First-principles data

| Formula | Space group | System | Functional | Remark | Result |
|---|---|---|---|---|---|
| Pb2FeNbO6 | Fm-3m | +2.4% uniaxial strain along [110] | HSE06 | not the ground state | magnetization M 0.50 μ_B/atom |
| SnAlNi$_2$Co$_2$ | Pmc2$_1$ | - | PBEsol | - | density of states within about 0.4 eV of the Fermi energy 0.937 states/eV per atom; spin polarisation of the electronic states near the Fermi level -44.08 %; highest spin magnetic moment among all atomic sites 0.888 μ_B |
| Co3Mn2Al2Ni | P-4m2 | - | r2SCAN | - | computed VBM–CBM gap 0.00 eV |
| WTaS$_5$ | C2/c | at 4.5 gigapascals | r2SCAN | - | density of states within about 0.4 eV of the Fermi energy 0.481 states/eV per atom |